{"compound": "Al2ZnO4 spinel", "system": "Sc-for-Al substitution, 1 of 16 replaced", "method": "DD-RSH-CAM", "calculated widest gap near the Fermi level [eV]": 7.989, "calculated gap between filled and empty levels [eV]": 7.989}
{"compound": "monoclinic Zr5S2Se8", "space_group": "C2/m", "system": "neutral S vacancy, periodic cell with 30 atoms", "method": "vdW-DF", "calculated widest gap near the Fermi level [eV]": 0.692, "calculated gap between filled and empty levels [eV]": 0.000}